Relaxed structures from a DFT study of F on S's site beside a vacancy of S across the layer in free-standing monolayer 2H-WS2

They can include metastable forms and reference structures, such as a clean host or a free molecule. Learned potentials proposed many of the starting structures, and made any amorphous part.

A slab (FS70W36, charge -1), relaxed in HSE06:
107
Lattice="18.9535 0 0 -9.4768 16.4142 0 0 0 19" pbc="T T F"
S 3.092 1.789 7.91
S 6.293 1.819 7.92
S 9.478 1.824 7.916
S 12.664 1.834 7.929
S 4.702 4.539 7.919
S 7.883 4.555 7.908
S 11.055 4.56 7.916
S 14.221 4.556 7.941
S -0.011 7.238 7.934
S -3.154 7.264 7.929
S 3.133 7.251 7.913
S 6.303 7.289 7.905
S 9.47 7.3 7.906
S 12.634 7.296 7.915
S -4.739 10.029 7.916
S -1.578 10.011 7.918
S 1.578 10.012 7.912
S 4.738 10.031 7.907
S 7.895 10.047 7.905
S 11.053 10.046 7.908
S -6.327 12.791 7.919
S -3.158 12.764 7.918
S 0.006 12.762 7.914
S 3.173 12.776 7.912
S 6.342 12.811 7.912
S 9.476 12.81 7.918
S -4.738 15.502 7.925
S -1.576 15.502 7.918
S 1.597 15.51 7.918
S 4.78 15.54 7.934
S -7.902 15.582 7.91
S 15.882 1.873 7.962
S 1.515 4.407 7.967
S -1.579 4.454 7.964
S 7.994 15.636 7.965
W 9.484 0 9.472
W 12.652 0.009 9.482
W 15.823 0.064 9.507
W 0.146 0.163 9.491
W 1.52 2.527 9.495
W 4.706 2.72 9.482
W 7.886 2.733 9.468
W 11.059 2.738 9.475
W 14.229 2.745 9.508
W -0.04 5.412 9.506
W 3.125 5.427 9.482
W 6.299 5.463 9.464
W 9.465 5.473 9.465
W 12.627 5.476 9.48
W 15.793 5.453 9.508
W -1.579 8.187 9.482
W 1.571 8.181 9.471
W 4.722 8.194 9.46
W 7.887 8.214 9.458
W 11.049 8.217 9.464
W 14.214 8.203 9.474
W -3.156 10.936 9.472
W 0.003 10.933 9.469
W 3.161 10.941 9.463
W -6.322 10.955 9.468
W 6.32 10.964 9.46
W 9.475 10.964 9.463
W -7.901 13.717 9.481
W -4.736 13.68 9.479
W -1.574 13.675 9.472
W 1.589 13.68 9.469
W 4.755 13.699 9.471
W 7.918 13.731 9.481
W -6.306 16.41 9.503
W -3.159 16.411 9.479
W -1.544 2.708 9.579
F -0.041 1.848 10.881
S 6.306 1.826 11.031
S 9.472 1.826 11.026
S 12.632 1.829 11.043
S 1.55 4.452 11.029
S 4.719 4.551 11.026
S 7.883 4.56 11.021
S 11.041 4.565 11.029
S -3.165 7.294 11.043
S -0.001 7.266 11.039
S 3.145 7.267 11.025
S 6.306 7.294 11.014
S 9.464 7.303 11.017
S 12.624 7.306 11.029
S -4.743 10.034 11.025
S -1.575 10.022 11.029
S 1.584 10.018 11.021
S 4.741 10.03 11.013
S 7.893 10.043 11.014
S 11.048 10.044 11.02
S -6.326 12.777 11.03
S -3.153 12.759 11.03
S 0.01 12.76 11.025
S 3.171 12.768 11.021
S 6.336 12.793 11.024
S 9.474 12.79 11.025
S -1.57 15.499 11.03
S 1.589 15.502 11.03
S 4.761 15.516 11.04
S 7.975 15.583 11.028
S 3.13 1.816 11.074
S 15.796 1.839 11.095
S -1.591 4.547 11.093
S 14.195 4.571 11.055
S -7.908 15.536 11.071
S -4.72 15.492 11.052

A slab (FS70W36, charge -2, net moment 1 μB), relaxed in r2SCAN+rVV10:
107
Lattice="19.0199 0 0 -9.5099 16.4717 0 0 0 19" pbc="T T F"
S 6.315 1.832 7.925
S 9.5 1.827 7.9
S 12.678 1.825 7.882
S 15.866 1.812 7.854
S -1.526 4.445 7.923
S 4.744 4.569 7.942
S 7.919 4.578 7.908
S 11.097 4.577 7.891
S 14.281 4.569 7.89
S 0.012 7.245 7.936
S -3.148 7.287 7.898
S 3.16 7.279 7.932
S 6.337 7.324 7.914
S 9.511 7.334 7.9
S 12.688 7.327 7.894
S -1.582 10.04 7.909
S 1.582 10.034 7.916
S -4.755 10.07 7.903
S 4.756 10.064 7.914
S 7.928 10.091 7.907
S 11.096 10.093 7.903
S -3.183 12.816 7.911
S -0.009 12.797 7.906
S 3.166 12.799 7.905
S 6.358 12.845 7.91
S -6.359 12.861 7.911
S 9.51 12.867 7.919
S 1.572 15.547 7.897
S 4.744 15.547 7.886
S -4.795 15.59 7.94
S -1.606 15.556 7.911
S 7.975 15.658 7.926
S 3.091 1.86 7.982
S 1.576 4.426 7.996
S -8.02 15.724 7.982
W 17.453 2.516 9.422
W 14.263 2.736 9.443
W 12.689 5.489 9.448
W 6.33 0.001 9.487
W 15.819 0.014 9.455
W 3.161 0.056 9.536
W -0.146 0.29 9.508
W 7.925 2.746 9.469
W 11.099 2.741 9.451
W 4.758 2.751 9.516
W -3.145 5.445 9.452
W 0.021 5.407 9.513
W 3.168 5.462 9.52
W 6.346 5.496 9.481
W 9.516 5.496 9.458
W -4.739 8.224 9.456
W -1.578 8.201 9.47
W 1.581 8.206 9.488
W 4.752 8.231 9.478
W 11.102 8.249 9.456
W 7.928 8.252 9.465
W -6.339 11.007 9.463
W -3.169 10.974 9.464
W -0.003 10.964 9.469
W 3.164 10.971 9.471
W 6.342 11.005 9.468
W 9.512 11.014 9.466
W -4.766 13.742 9.479
W -1.591 13.721 9.469
W 1.578 13.718 9.462
W 4.75 13.731 9.463
W -7.94 13.786 9.478
W 7.932 13.776 9.482
W -0.007 16.467 9.462
W 3.163 16.467 9.451
W 1.568 2.657 9.636
S 9.519 1.829 11.02
S 12.686 1.827 11.013
S 15.876 1.821 11.032
S -1.568 4.417 11.006
S 7.941 4.581 11.03
S 11.106 4.575 11.012
S 14.276 4.563 11.003
S -3.16 7.277 11.021
S -0.007 7.275 11.044
S 6.351 7.334 11.034
S 9.52 7.332 11.018
S 12.688 7.32 11.012
S -1.589 10.043 11.026
S -4.757 10.062 11.018
S 1.58 10.052 11.036
S 4.759 10.074 11.03
S 7.931 10.088 11.025
S 11.099 10.083 11.019
S -6.357 12.84 11.035
S -3.175 12.804 11.029
S -0.004 12.8 11.026
S 3.165 12.808 11.025
S 6.345 12.841 11.032
S 9.512 12.851 11.029
S -8.011 15.645 11.037
S -1.584 15.55 11.033
S 1.581 15.553 11.018
S 4.738 15.559 11.024
F 0.403 1.819 11.146
S 3.224 1.842 11.129
S 6.362 1.832 11.051
S 1.592 4.549 11.109
S 4.778 4.587 11.065
S 3.174 7.315 11.053
S -4.757 15.557 11.062
S 7.927 15.654 11.057

A slab (FS70W36, charge -2, net moment 3 μB), relaxed in r2SCAN+rVV10:
107
Lattice="19.0199 0 0 -9.5099 16.4717 0 0 0 19" pbc="T T F"
S 6.303 1.827 7.936
S 9.501 1.828 7.916
S 12.692 1.826 7.907
S 15.902 1.83 7.888
S -1.559 4.529 7.888
S 7.907 4.571 7.922
S 11.091 4.573 7.908
S 14.275 4.569 7.907
S -3.16 7.312 7.908
S 0.007 7.277 7.936
S 3.152 7.279 7.939
S 6.327 7.314 7.927
S 9.502 7.324 7.916
S 12.68 7.324 7.908
S -4.758 10.074 7.916
S -1.581 10.059 7.916
S 1.588 10.053 7.924
S 4.756 10.064 7.929
S 7.923 10.079 7.927
S 11.089 10.082 7.921
S -6.356 12.844 7.935
S -3.177 12.818 7.923
S 0.002 12.81 7.92
S 3.182 12.815 7.924
S 6.367 12.846 7.938
S 9.509 12.848 7.949
S -1.595 15.559 7.923
S 1.593 15.556 7.916
S 4.796 15.572 7.935
S 3.057 1.838 7.989
S 1.545 4.434 7.981
S 4.721 4.557 7.95
S -7.989 15.649 7.988
S -4.791 15.577 7.955
S 8.027 15.661 7.981
W -1.565 2.733 9.44
W 3.142 0.015 9.545
W 12.692 0.003 9.476
W 15.893 0.04 9.5
W 4.728 2.738 9.518
W 7.914 2.74 9.482
W 11.1 2.742 9.469
W 14.284 2.741 9.465
W -0.014 5.433 9.5
W -3.157 5.476 9.465
W 3.141 5.453 9.519
W 6.326 5.484 9.491
W 9.506 5.488 9.473
W 12.683 5.488 9.464
W -4.75 8.232 9.469
W -1.582 8.223 9.477
W 1.579 8.221 9.491
W 4.743 8.226 9.489
W 7.919 8.238 9.481
W 11.094 8.239 9.473
W -6.342 10.992 9.482
W -3.168 10.98 9.477
W 0.001 10.976 9.48
W 3.17 10.981 9.485
W 6.342 10.995 9.488
W 9.508 10.995 9.491
W -4.756 13.733 9.497
W -1.585 13.726 9.482
W 1.59 13.727 9.479
W 4.765 13.738 9.49
W -7.933 13.752 9.517
W 7.942 13.769 9.519
W -3.177 16.469 9.497
W 0.002 16.469 9.477
W 0.03 0.135 9.593
W 1.483 2.65 9.594
S 9.514 1.831 11.034
S 12.696 1.835 11.031
S 7.924 4.573 11.041
S 11.099 4.574 11.028
S 14.271 4.571 11.02
S -3.166 7.304 11.032
S -0.009 7.293 11.043
S 6.335 7.32 11.046
S 9.51 7.32 11.035
S 12.683 7.317 11.028
S -4.754 10.061 11.034
S -1.585 10.056 11.037
S 1.583 10.061 11.044
S 4.754 10.066 11.045
S 7.923 10.069 11.046
S 11.096 10.067 11.041
S -3.165 12.805 11.045
S 0.004 12.809 11.039
S 3.173 12.815 11.044
S -1.578 15.554 11.045
S 1.593 15.561 11.037
S 4.775 15.577 11.042
F 0.316 1.647 11.104
S 3.16 1.835 11.112
S 6.337 1.828 11.058
S 15.903 1.854 11.051
S -1.58 4.517 11.051
S 1.548 4.526 11.096
S 4.747 4.571 11.065
S 3.157 7.305 11.057
S -6.34 12.813 11.057
S 6.347 12.829 11.056
S 9.509 12.819 11.065
S -7.935 15.562 11.111
S -4.752 15.554 11.07
S 7.949 15.612 11.095

A slab (FS70W36, net moment 1 μB), relaxed in r2SCAN+rVV10:
107
Lattice="19.0199 0 0 -9.5099 16.4717 0 0 0 19" pbc="T T F"
S 0.145 1.833 7.928
S 6.23 1.833 7.934
S 9.48 1.829 7.884
S 12.684 1.831 7.87
S 15.892 1.843 7.861
S -1.569 4.54 7.862
S 1.683 4.53 7.871
S 4.713 4.514 7.93
S 7.907 4.567 7.889
S 11.092 4.573 7.875
S 14.276 4.571 7.872
S -3.16 7.309 7.878
S 0.02 7.296 7.882
S 3.183 7.299 7.91
S 6.332 7.306 7.898
S 9.507 7.32 7.885
S 12.683 7.32 7.879
S -4.756 10.072 7.892
S -1.586 10.065 7.886
S 1.589 10.058 7.892
S 4.759 10.059 7.898
S 7.93 10.067 7.895
S 11.098 10.073 7.895
S -6.347 12.833 7.917
S -3.193 12.836 7.903
S -0.013 12.818 7.892
S 3.172 12.81 7.886
S 6.356 12.814 7.893
S 9.528 12.826 7.909
S -7.896 15.611 7.943
S -1.631 15.577 7.912
S 1.573 15.56 7.882
S 4.771 15.558 7.875
S 7.982 15.559 7.89
S -4.83 15.641 7.958
W 9.496 0.005 9.45
W 12.685 0.003 9.433
W 15.882 0.009 9.429
W -1.543 2.729 9.413
W 11.092 2.742 9.434
W 14.284 2.738 9.43
W 1.759 2.764 9.436
W 0.022 5.444 9.428
W -3.149 5.47 9.436
W 9.508 5.485 9.443
W 12.686 5.484 9.436
W -4.747 8.227 9.443
W -1.575 8.221 9.439
W 11.099 8.232 9.447
W -0.001 10.979 9.448
W 1.583 13.73 9.445
W 4.763 13.73 9.444
W 0.017 0.006 9.469
W 6.298 0.021 9.497
W 4.66 2.728 9.525
W 7.897 2.746 9.456
W 3.173 5.478 9.493
W 6.333 5.477 9.463
W 1.593 8.222 9.454
W 4.758 8.23 9.466
W 7.924 8.231 9.453
W -6.34 10.984 9.462
W -3.171 10.985 9.452
W 3.172 10.98 9.453
W 6.345 10.983 9.456
W 9.514 10.983 9.461
W -7.923 13.744 9.491
W -4.772 13.747 9.483
W -1.598 13.735 9.46
W 7.935 13.735 9.464
W 3.133 0.062 9.574
F -0.121 1.744 10.733
S 9.504 1.836 11.005
S 12.69 1.831 10.991
S 15.893 1.835 10.984
S 6.313 1.857 11.049
S -1.553 4.527 10.988
S 1.559 4.504 11.022
S 7.929 4.572 11.013
S 11.1 4.569 10.998
S 14.278 4.564 10.993
S -3.157 7.301 10.998
S 0.003 7.283 10.996
S 3.168 7.325 11.037
S 6.346 7.313 11.022
S 9.515 7.313 11.008
S 12.688 7.31 11.003
S -4.748 10.055 11.012
S -1.582 10.053 11.005
S 1.583 10.062 11.011
S 4.757 10.07 11.019
S 7.926 10.061 11.018
S 11.098 10.057 11.018
S -6.342 12.807 11.038
S -3.174 12.811 11.024
S 0 12.813 11.01
S 3.173 12.819 11.007
S 6.34 12.818 11.015
S 9.507 12.808 11.034
S -1.591 15.565 11.026
S 1.589 15.565 11.001
S 4.771 15.572 10.992
S 7.931 15.579 11.019
S 3.129 1.85 11.139
S 4.765 4.562 11.057
S -7.955 15.575 11.079
S -4.78 15.563 11.078

A slab (FS70W36, net moment 1 μB), relaxed in HSE06:
107
Lattice="18.9535 0 0 -9.4768 16.4142 0 0 0 19" pbc="T T F"
S 0.138 1.827 7.941
S 6.216 1.824 7.934
S 9.449 1.823 7.887
S 12.64 1.824 7.874
S 15.835 1.837 7.871
S -1.566 4.521 7.872
S 1.674 4.523 7.873
S 4.7 4.499 7.932
S 7.883 4.553 7.89
S 11.055 4.558 7.878
S 14.227 4.556 7.877
S -3.149 7.284 7.884
S 0.018 7.271 7.888
S 3.172 7.276 7.912
S 6.311 7.283 7.899
S 9.476 7.296 7.888
S 12.64 7.296 7.884
S -4.74 10.038 7.896
S -1.581 10.03 7.891
S 1.582 10.023 7.896
S 4.742 10.025 7.901
S 7.902 10.034 7.898
S 11.06 10.04 7.898
S -6.325 12.79 7.922
S -3.182 12.791 7.909
S -0.014 12.773 7.896
S 3.16 12.766 7.891
S 6.334 12.77 7.897
S 9.495 12.783 7.915
S -1.625 15.522 7.917
S 1.567 15.505 7.886
S 4.753 15.504 7.88
S 7.954 15.506 7.9
S -7.872 15.559 7.954
S -4.812 15.587 7.962
W 9.464 0.005 9.449
W 12.64 0.003 9.433
W 15.822 0.008 9.433
W -1.543 2.719 9.425
W 11.053 2.734 9.433
W 14.231 2.73 9.431
W 1.758 2.757 9.428
W 0.02 5.425 9.432
W -3.139 5.453 9.439
W 9.476 5.467 9.44
W 12.642 5.466 9.435
W -4.731 8.2 9.443
W -1.57 8.193 9.44
W 11.06 8.205 9.446
W -0.001 10.941 9.448
W 1.577 13.682 9.445
W 4.745 13.682 9.444
W 0.013 0.006 9.479
W 6.278 0.022 9.497
W 4.656 2.717 9.523
W 7.873 2.738 9.453
W 3.165 5.461 9.49
W 6.314 5.459 9.46
W 1.587 8.194 9.454
W 4.742 8.202 9.463
W 7.897 8.203 9.451
W -6.317 10.947 9.462
W -3.16 10.947 9.453
W 3.16 10.942 9.452
W 6.322 10.945 9.455
W 9.481 10.946 9.46
W -7.896 13.697 9.493
W -4.755 13.7 9.483
W -1.593 13.687 9.461
W 7.906 13.686 9.465
W 3.126 0.065 9.574
F -0.16 1.721 10.748
S 9.472 1.831 10.999
S 12.643 1.825 10.987
S 15.826 1.828 10.984
S 6.296 1.853 11.044
S -1.551 4.517 10.988
S 1.56 4.49 11.013
S 4.753 4.546 11.048
S 7.903 4.557 11.005
S 11.061 4.554 10.992
S 14.225 4.55 10.99
S -3.147 7.278 10.996
S 0.004 7.259 10.992
S 3.159 7.3 11.031
S 6.325 7.288 11.015
S 9.482 7.288 11.002
S 12.643 7.286 10.998
S -4.732 10.021 11.008
S -1.577 10.019 11.002
S 1.577 10.027 11.007
S 4.74 10.035 11.013
S 7.899 10.026 11.012
S 11.059 10.023 11.013
S -6.319 12.763 11.034
S -3.163 12.767 11.02
S -0.001 12.768 11.006
S 3.16 12.774 11.002
S 6.316 12.771 11.011
S 9.473 12.763 11.03
S -1.584 15.511 11.021
S 1.582 15.51 10.997
S 4.75 15.516 10.989
S 7.897 15.518 11.02
S 3.126 1.851 11.129
S -7.923 15.519 11.076
S -4.763 15.51 11.073

A slab (FS70W36, net moment 1 μB), relaxed in HSE06:
107
Lattice="18.9535 0 0 -9.4768 16.4142 0 0 0 19" pbc="T T F"
S 3.072 1.814 7.934
S 6.291 1.823 7.926
S 9.479 1.824 7.921
S 12.666 1.832 7.932
S 4.716 4.542 7.923
S 14.231 4.55 7.941
S 7.891 4.554 7.914
S 11.063 4.557 7.921
S -0.003 7.244 7.935
S -3.151 7.263 7.932
S 3.144 7.257 7.918
S 6.312 7.288 7.91
S 9.477 7.295 7.912
S 12.641 7.29 7.921
S -4.738 10.028 7.921
S -1.578 10.013 7.922
S 1.58 10.014 7.916
S 4.742 10.029 7.911
S 7.9 10.04 7.91
S 11.058 10.039 7.914
S -6.331 12.791 7.925
S -3.164 12.768 7.923
S 0.003 12.764 7.919
S 3.173 12.774 7.916
S 6.342 12.799 7.918
S 9.48 12.796 7.922
S -4.759 15.514 7.936
S -1.584 15.505 7.924
S 1.595 15.509 7.922
S 4.78 15.53 7.935
S -7.933 15.586 7.934
S 15.885 1.855 7.961
S 1.537 4.432 7.957
S -1.562 4.461 7.962
S 7.983 15.603 7.956
W 3.137 0.014 9.509
W 6.309 0.002 9.484
W 9.481 0 9.477
W 12.654 0.007 9.484
W 15.84 0.036 9.504
W 0.066 0.136 9.508
W 1.501 2.609 9.51
W 4.706 2.728 9.489
W 7.887 2.733 9.475
W 11.063 2.735 9.48
W 14.24 2.737 9.507
W -0.008 5.412 9.504
W 3.139 5.433 9.487
W 15.806 5.448 9.507
W 6.309 5.464 9.471
W 9.474 5.47 9.471
W 12.638 5.47 9.485
W -4.735 8.2 9.479
W -1.576 8.187 9.483
W 1.577 8.184 9.475
W 4.731 8.195 9.466
W 7.894 8.209 9.465
W 11.056 8.211 9.471
W -3.157 10.938 9.476
W 0.003 10.934 9.473
W 3.164 10.94 9.467
W -6.321 10.953 9.474
W 6.325 10.956 9.466
W 9.478 10.955 9.471
W -7.908 13.712 9.488
W -4.745 13.685 9.484
W -1.578 13.677 9.477
W 1.588 13.679 9.473
W 4.757 13.692 9.475
W 7.92 13.715 9.486
W -1.53 2.702 9.561
F -0.012 1.831 10.872
S 6.305 1.827 11.037
S 9.474 1.825 11.032
S 12.641 1.825 11.045
S 1.563 4.481 11.049
S 4.73 4.554 11.036
S 7.891 4.559 11.029
S 11.051 4.56 11.035
S -3.158 7.289 11.045
S 0.005 7.268 11.038
S 3.154 7.273 11.03
S 6.314 7.293 11.023
S 9.472 7.298 11.025
S 12.632 7.299 11.035
S -4.741 10.032 11.031
S -1.575 10.022 11.032
S 1.585 10.02 11.026
S 4.744 10.028 11.02
S 7.897 10.036 11.023
S 11.053 10.037 11.028
S -6.328 12.777 11.037
S -3.158 12.764 11.034
S 0.007 12.762 11.029
S 3.171 12.766 11.026
S 6.335 12.782 11.03
S 9.477 12.777 11.035
S -1.577 15.502 11.034
S 1.588 15.502 11.033
S 4.763 15.511 11.039
S 7.957 15.557 11.048
S 3.113 1.835 11.07
S 15.819 1.829 11.09
S -1.571 4.533 11.089
S 14.211 4.562 11.055
S -7.932 15.539 11.068
S -4.74 15.503 11.051

A slab (FS70W36, charge +1), relaxed in rev-vdW-DF2:
107
Lattice="19.0394 0 0 -9.5197 16.4886 0 0 0 19" pbc="T T F"
S 3.071 1.85 7.944
S 6.315 1.838 7.921
S 9.519 1.835 7.914
S 12.723 1.837 7.917
S 15.969 1.849 7.94
S -1.55 4.483 7.942
S 1.551 4.483 7.944
S 4.742 4.57 7.923
S 7.926 4.578 7.912
S 11.112 4.579 7.91
S 14.297 4.571 7.919
S -3.162 7.299 7.92
S 0 7.284 7.931
S 3.162 7.299 7.922
S 6.341 7.324 7.912
S 9.519 7.328 7.908
S 12.698 7.324 7.91
S -4.762 10.075 7.915
S -1.587 10.063 7.919
S 1.587 10.062 7.919
S 4.762 10.074 7.915
S 7.934 10.082 7.911
S 11.105 10.083 7.911
S -6.366 12.849 7.92
S -3.185 12.831 7.919
S 0 12.824 7.917
S 3.184 12.83 7.917
S 6.366 12.848 7.918
S 9.52 12.844 7.92
S -4.798 15.595 7.93
S -1.598 15.579 7.918
S 1.597 15.579 7.917
S 4.798 15.594 7.927
S -7.998 15.653 7.942
S 8 15.652 7.941
W 3.123 0.029 9.514
W 6.328 0.009 9.495
W 9.52 0.004 9.488
W 12.711 0.009 9.491
W 15.916 0.029 9.51
W 0 0.116 9.525
W -1.485 2.689 9.524
W 1.485 2.69 9.527
W 4.726 2.748 9.505
W 7.923 2.749 9.488
W 11.117 2.749 9.486
W 14.313 2.748 9.5
W 0 5.438 9.514
W -3.156 5.467 9.503
W 3.156 5.467 9.506
W 6.34 5.493 9.491
W 9.52 5.495 9.484
W 12.699 5.493 9.488
W -4.755 8.235 9.487
W -1.585 8.224 9.495
W 1.585 8.224 9.495
W 4.755 8.235 9.489
W 7.932 8.245 9.484
W 11.107 8.245 9.484
W -6.352 11.001 9.487
W -3.176 10.99 9.489
W 0 10.986 9.491
W 3.176 10.991 9.489
W 6.352 11.001 9.487
W 9.52 11 9.489
W -1.592 13.744 9.49
W 1.592 13.744 9.489
W -7.95 13.77 9.503
W -4.776 13.752 9.494
W 4.776 13.752 9.492
W 7.95 13.769 9.501
F -0.002 1.83 10.896
S 6.332 1.838 11.069
S 9.521 1.836 11.059
S 12.709 1.838 11.065
S 3.11 1.854 11.091
S 15.928 1.854 11.088
S -1.576 4.513 11.09
S 1.574 4.514 11.092
S 4.756 4.578 11.074
S 7.932 4.58 11.062
S 11.108 4.58 11.06
S 14.283 4.577 11.07
S -3.171 7.311 11.068
S 0 7.302 11.072
S 3.171 7.312 11.07
S 6.346 7.328 11.063
S 9.52 7.328 11.059
S 12.694 7.327 11.061
S -4.764 10.074 11.06
S -1.588 10.068 11.064
S 1.588 10.069 11.064
S 4.764 10.075 11.061
S 7.934 10.078 11.061
S 11.106 10.078 11.061
S -6.36 12.835 11.068
S -3.181 12.827 11.063
S 0 12.825 11.062
S 3.182 12.828 11.062
S 6.359 12.836 11.066
S 9.519 12.829 11.071
S -7.985 15.615 11.09
S -4.782 15.585 11.071
S -1.592 15.578 11.063
S 1.594 15.579 11.061
S 4.782 15.586 11.068
S 7.983 15.615 11.088

A slab (FS70W36, net moment 1 μB), relaxed in rev-vdW-DF2:
107
Lattice="19.0394 0 0 -9.5197 16.4886 0 0 0 19" pbc="T T F"
S 6.317 1.839 7.915
S 9.519 1.833 7.905
S 12.72 1.832 7.91
S 15.95 1.824 7.918
S 3.083 1.861 7.941
S -1.543 4.451 7.943
S 1.569 4.476 7.945
S 4.745 4.571 7.923
S 7.928 4.578 7.903
S 11.114 4.576 7.898
S 14.304 4.563 7.91
S -3.157 7.29 7.903
S 0.004 7.274 7.919
S 3.165 7.296 7.913
S 6.343 7.324 7.902
S 9.521 7.329 7.895
S 12.7 7.322 7.895
S -4.762 10.075 7.897
S -1.587 10.06 7.901
S 1.586 10.059 7.904
S 4.761 10.075 7.903
S 7.934 10.087 7.897
S 11.105 10.088 7.895
S -3.186 12.832 7.901
S -0.003 12.822 7.903
S 3.179 12.827 7.906
S -6.37 12.859 7.903
S 6.361 12.851 7.908
S 9.518 12.857 7.908
S -4.8 15.601 7.92
S -1.601 15.579 7.906
S 1.591 15.576 7.907
S 4.78 15.585 7.917
S -8.016 15.678 7.94
S 7.971 15.658 7.919
W 3.132 0.041 9.506
W 6.33 0.007 9.485
W 9.516 0.001 9.478
W 12.702 0.003 9.485
W 15.886 0.015 9.507
W -0.064 0.148 9.504
W -1.511 2.617 9.512
W 4.737 2.749 9.506
W 7.926 2.748 9.479
W 11.116 2.746 9.476
W 14.31 2.739 9.493
W 0.013 5.433 9.504
W -3.151 5.46 9.491
W 3.163 5.472 9.506
W 6.346 5.495 9.483
W 9.523 5.496 9.472
W 12.703 5.49 9.474
W -4.751 8.233 9.469
W -1.583 8.221 9.477
W 1.585 8.223 9.483
W 4.756 8.237 9.478
W 7.934 8.249 9.471
W 11.11 8.248 9.467
W -6.352 11.007 9.468
W -3.176 10.99 9.47
W -0.002 10.983 9.474
W 3.172 10.988 9.476
W 6.35 11.004 9.474
W 9.519 11.007 9.472
W -1.594 13.742 9.475
W 1.587 13.74 9.478
W 4.767 13.748 9.484
W -7.952 13.781 9.489
W -4.776 13.754 9.478
W 7.943 13.776 9.49
W 1.534 2.704 9.555
F 0.016 1.845 10.896
S 9.522 1.834 11.05
S 11.112 4.58 11.047
S 9.525 7.332 11.043
S 12.698 7.328 11.042
S -4.764 10.074 11.039
S -1.591 10.065 11.045
S 1.584 10.067 11.05
S 4.763 10.077 11.048
S 7.936 10.083 11.046
S 11.107 10.083 11.042
S -3.183 12.824 11.046
S -0.005 12.82 11.047
S 3.147 1.844 11.105
S 6.342 1.835 11.063
S 12.704 1.835 11.057
S 15.91 1.841 11.09
S -1.569 4.499 11.067
S 1.583 4.544 11.101
S 4.766 4.583 11.071
S 7.939 4.582 11.052
S 14.288 4.576 11.056
S -3.167 7.307 11.051
S -0.002 7.298 11.056
S 3.173 7.32 11.061
S 6.351 7.333 11.051
S -6.362 12.842 11.05
S 3.174 12.821 11.051
S 6.357 12.836 11.055
S 9.52 12.837 11.054
S -7.996 15.632 11.065
S -4.783 15.583 11.059
S -1.594 15.573 11.052
S 1.585 15.573 11.053
S 4.762 15.574 11.068
S 7.969 15.614 11.083

A slab (FS70W36, charge -1), relaxed in rev-vdW-DF2:
107
Lattice="19.0394 0 0 -9.5197 16.4886 0 0 0 19" pbc="T T F"
S 6.316 1.84 7.912
S 9.517 1.832 7.9
S 12.717 1.827 7.903
S 15.931 1.8 7.894
S 3.082 1.878 7.943
S 1.581 4.478 7.943
S 4.752 4.575 7.923
S 7.933 4.58 7.899
S 11.12 4.575 7.893
S 14.316 4.558 7.905
S -3.148 7.286 7.896
S 0.009 7.272 7.917
S 3.165 7.298 7.912
S 6.346 7.328 7.899
S 9.526 7.332 7.891
S 12.707 7.321 7.89
S -4.76 10.076 7.892
S -1.586 10.059 7.897
S 1.583 10.055 7.902
S 4.759 10.074 7.9
S 7.935 10.091 7.893
S 11.108 10.092 7.89
S -3.188 12.834 7.897
S -0.008 12.82 7.899
S 3.17 12.82 7.902
S 6.355 12.848 7.903
S -6.37 12.867 7.896
S 9.519 12.867 7.906
S -4.804 15.608 7.918
S -1.606 15.58 7.902
S 1.581 15.572 7.902
S 4.756 15.57 7.904
S 7.939 15.645 7.894
S -1.522 4.428 7.95
S -8.033 15.705 7.951
W 6.328 0.007 9.484
W 9.511 -0.001 9.473
W 3.143 0.063 9.507
W 18.884 0.164 9.493
W 17.517 2.531 9.492
W 7.928 2.749 9.475
W 11.117 2.744 9.469
W 14.311 2.729 9.484
W 4.743 2.756 9.508
W 0.04 5.438 9.507
W -3.138 5.456 9.483
W 3.172 5.477 9.508
W 6.352 5.499 9.48
W 9.529 5.496 9.466
W 12.711 5.487 9.466
W -4.743 8.231 9.462
W -1.579 8.22 9.473
W 1.584 8.224 9.483
W 4.758 8.239 9.475
W 11.116 8.25 9.46
W 7.938 8.253 9.466
W -6.349 11.014 9.463
W -3.176 10.991 9.465
W -0.004 10.982 9.471
W 3.168 10.985 9.473
W 6.349 11.004 9.469
W 9.52 11.012 9.466
W -1.597 13.742 9.471
W 1.579 13.736 9.473
W 4.756 13.741 9.478
W -7.95 13.791 9.483
W -4.777 13.759 9.473
W 7.933 13.777 9.485
W 3.172 16.484 9.478
W 6.331 16.48 9.498
W 1.547 2.725 9.572
F 0.067 1.87 10.906
S 9.523 1.834 11.044
S 12.704 1.832 11.049
S -1.56 4.462 11.039
S 7.946 4.584 11.047
S 11.119 4.58 11.04
S 14.3 4.57 11.043
S -3.16 7.3 11.045
S 6.356 7.337 11.046
S 9.531 7.334 11.035
S 12.704 7.326 11.033
S -4.763 10.074 11.033
S -1.592 10.064 11.041
S 1.581 10.067 11.049
S 4.763 10.078 11.043
S 7.939 10.088 11.04
S 11.11 10.087 11.033
S -6.364 12.849 11.045
S -3.187 12.825 11.041
S -0.01 12.818 11.044
S 3.166 12.817 11.048
S 6.352 12.834 11.049
S 9.521 12.847 11.044
S -1.598 15.572 11.049
S 1.576 15.569 11.048
S -8.021 15.654 11.04
S 3.165 1.85 11.11
S 6.347 1.837 11.061
S 15.897 1.818 11.09
S 1.598 4.564 11.109
S 4.777 4.59 11.072
S -0.001 7.298 11.058
S 3.178 7.326 11.061
S -4.786 15.586 11.059
S 4.74 15.561 11.068
S 7.936 15.606 11.091
